First-principles data

gaseous SiMe2I (name: iododimethylsilicon) was studied in PBE0-D3(BJ)//ωB97X-D3(BJ) (remark: not checked against measurements), where its vertical IE equals 7.64 eV, its adiabatic IP equals 6.67 eV, its vertical electron affinity (VEA) equals 0.88 eV, its adiabatic electron affinity (AEA) equals 1.66 eV and its VDE of the anion equals 2.29 eV.
MoSi2-type Ti2Pd in I4/mmm (r2SCAN structure) was studied in HSE06 + Boltzmann transport with a constant relaxation time (remark: the same calculation in r2SCAN missed its lab check on Hall coefficients for a constant mean free path), where its 295 K ordinary Hall coeff. (low field, B along a, − for electrons, + for holes) equals 0.969 ×10⁻¹⁰ m³/C, its ordinary weak-field Hall coefficient at 295 K with the field along the c axis (negative for electron-like carriers) equals -0.387 ×10⁻¹⁰ m³/C and its ordinary Hall coefficient R0 in the weak-field limit at 295 K, averaged over directions (negative for electron-like carriers) equals 0.517 ×10⁻¹⁰ m³/C.
Within RPBE on rescaled rev-vdW-DF2 geometries, F in place of one Si atom 1.5 Å below the Si-terminated CoSi2(111) surface (remark: the same calculation in rev-vdW-DF2 missed its lab check on pure metals; the thin clean slab is slightly more stable with its upper planes slid; metastable, as the impurity lies over 1 eV lower away from the site) is found to have a substitution energy of F for Si (F referenced to gas-phase HF minus ½ H2, Si to solid Si) of 3.35 eV and an energy change on moving the impurity to this site from an equivalent site 6.1 Å below the surface of 0.28 eV.
Within LAK on r2SCAN geometries, R3m InGaZnO4 with 11.1% of the Ga atoms replaced by Nb (1.4×10²¹ cm⁻³) (crystal with Ga and Zn in separate layers, periodic array of neutral dopants, at the undoped r2SCAN lattice, site symmetry m, no spin-orbit coupling) (remark: not checked against measurements; another form is close in energy, and other methods may prefer it) is found to have a mean energy of the lowest majority-spin Nb d level in the conduction band (above the valence band edge) of 2.66 eV, a bottom of the lowest majority-spin Nb d level in the conduction band (above the valence band edge) of 2.65 eV, a top of the lowest majority-spin Nb d level in the conduction band (above the valence band edge) of 2.68 eV, an occupancy of the lowest majority-spin Nb d level in the conduction band of 100 % and a share on Nb of the lowest majority-spin Nb d level in the conduction band of 76 %.
Within transition-state theory on ωB97M-V//r2SCAN+rVV10, the reaction O-H* + HfCp(NMe2)3 → O-Hf(C5H5)(NMe2)2* + HNMe2 (HfCp(NMe2)3 = (cyclopentadienyl)tris(dimethylamido)hafnium) at a full inhibitor layer of pyrrole (bound by pyrrole + OH* → C4H4N* + H2O; 3.3 per nm²) on a-HfO2 slab with 6.7 surface OH per nm² (1.19 nm² cell, gas at 10 Pa) (remark: not checked against measurements; a surface atom is drawn up, over an unknown barrier; one patch of a glass that a learned potential made; other bonds change too; with estimated vibrations) is found to have a lg(r_net / s⁻¹) per site, competing pathways excluded, T = 150 °C of -16.7, a lg(r_net / s⁻¹) per site, competing pathways excluded, T = 250 °C of -14.9 and a lg(r_net / s⁻¹) per site, competing pathways excluded, T = 350 °C of -13.7.
Mo3B2 in P4/mbm was studied in rev-vdW-DF2 (remark: not checked against measurements), where its ΔHf equals -0.39 eV per atom.
the elementary step SiCl3I* → SiCl2I* + Cl* on the Ru/Si-terminated (110) surface of RuSi in the CsCl structure type was studied in harmonic transition-state theory on r2SCAN+rVV10//rev-vdW-DF2 (remark: the same calculation in rev-vdW-DF2 missed its lab check on barriers; only an estimate, as no saddle converged), where its 200 °C forward rate constant, log10(k/s⁻¹) equals 9.7, its 300 °C forward rate constant, log10(k/s⁻¹) equals 10.3, its 400 °C forward rate constant, log10(k/s⁻¹) equals 10.7, its log10 of the backward rate constant in site⁻¹ s⁻¹ at 300 °C and unit coverages equals 0.0 and its base-10 logarithm of the reactive sticking coefficient at 300 °C equals -0.1.
Within r2SCAN with HSE06 band edges, the S_{O} defect in ferroelectric lithium niobate in R3c, rhombohedral (in the growth that favours it most, with chemical potentials relative to the elements of -0.02 eV for S and -2.63 eV for O) (remark: an unsure finite-size correction; not checked against measurements) is found to have an energy of formation for net charge +6 with the electron chemical potential at the VBM of -13.13 eV and an energy of formation for net charge +5 with the electron chemical potential at the VBM of -9.80 eV.